3C-SiC in No. 216, iron replacing silicon, 3C polytype, charge 0, spin 2, about C3v symmetry, nucleus: Si with 4 C at 1.86 to 1.89 Å, 3.09 Å from the atom with the most spin, mean of 6 alike by HSE06 hybrid DFT (remark: may be spin-contaminated) -> atomic spin population (Voronoi partitioning) 0.021 electrons, spin-up minus spin-down s occupation in the atom's PAW sphere 0.003 electrons, l = 1 component of the spin population in the atom's PAW sphere 0.005 electrons, d-projected spin magnetization within the atom's PAW sphere 0.006 electrons
monoclinic HfO2 in No. 14, selenium replacing oxygen, charge +1, spin 1/2, on the O site with 3 Hf at a mean 2.08 Å, about C1 symmetry, nucleus: Se with 2 O at 2.44 to 2.55 Å and 4 Hf at 2.49 to 2.91 Å, part of the defect and with the most spin by HSE06 hybrid DFT (remark: this charge is never the stable one) -> atomic spin population (Voronoi partitioning) 0.541 electrons, spin-up minus spin-down s occupation in the atom's PAW sphere 0.008 electrons, l = 1 component of the spin population in the atom's PAW sphere 0.387 electrons, d-projected spin magnetization within the atom's PAW sphere 0.005 electrons